Simulation summary

When Cu2MgSe2 in #115 is calculated with DFT-PBE (remark: doubtful), the C44 is 22.71 GPa, the Voigt-Reuss-Hill Poisson ratio ν_VRH is 0.344, the isotropic aggregate VP is 4.098 km/s, the transverse elastic wave velocity in the polycrystal is 1.997 km/s and the Debye temperature (elastic) is 245.0 K.